First-principles data

| crystal | space group | theory | strong-absorption onset (α = 10 μm⁻¹) [eV] | reflectivity R(λ = 589 nm) [%] | refractive index at a wavelength of 589 nm | optical constant k at λ = 589 nm | refractive index at a wavelength of 193 nm | optical constant k at λ = 193 nm |
|---|---|---|---|---|---|---|---|---|
| Sr2SnCl8 | C2/m | HSE06 hybrid DFT | 5.080 | 8.020 | 1.790 | 0.000 | 2.041 | 0.032 |